{"compound": "ScTaO4 (scandium tantalate)", "space_group": "I-4m2", "method": "DFT (r2SCAN)", "remark": "doubtful: it includes the strain energy of another functional's geometry", "ΔE_f [eV/atom]": -3.47}
{"compound": "ordered Mg0.5Zn0.5Se", "space_group": "Imma", "method": "AM05", "energy relative to the ordered R-3m structure [meV/atom]": -3.509}